Computed values

H_i–Nb_Hf in m-hafnium dioxide (charge 0) was studied in DFT (r2SCAN) (remark: such values missed their lab check, which had only other elements; the frozen core may make Hf's shifts 10 to 20% too large), where its initial-state Hf 4f binding-energy shift from the perfect crystal (one atom 3.8 Å from the defect's centre) equals -0.08 eV.